Simulation summary

* WPd3 (space group Pm-3n), cell parameters taken from WNi3: r2SCAN mean distance to the nearest neighbour 2.342 Å, mean distance from the Pd site to its 14 nearest neighbours 2.644 Å
* Sn2MoS2Se4 (space group P3m1): r2SCAN+rVV10 volume 23.5 Å³ per atom
* HfVSe2Te2 (space group P-3m1): rev-vdW-DF2 spin polarisation near the Fermi level 61.62 %, largest spin moment on one atom 1.393 μB
* Mg2TiCd (space group P4/mmm): PBEsol density of states within about 0.2 eV of the Fermi level 0.964 states/eV per atom, mean Fermi velocity 3.045 10⁵ m/s, shear modulus (Hill average) 26.15 GPa, Young's modulus (Hill average) 69.81 GPa, elastic constant C11 81.19 GPa, elastic constant C12 76.87 GPa
* Y5Rh2O12 (space group C2/m): PBEsol+DMFT largest lasting moment of a d shell in the paramagnet 0.865 μB, largest instantaneous moment of a d shell 1.545 μB, mass enhancement of the quasiparticles 2.177
* MnZnGa4O8 (space group F-43m): TASK net magnetic moment 0.36 μB per atom
* Ag3BiGa2Se6 (space group I-4), on the lattice of Ag3InGa2Se6: r2SCAN+D3(BJ) theoretical smallest direct gap 1.426 eV
* Ag2CuIn (space group P3m1), 12 GPa: r2SCAN (remark: doubtful) density of states within about 0.2 eV of the Fermi level 0.236 states/eV per atom, mean Fermi velocity 11.37 10⁵ m/s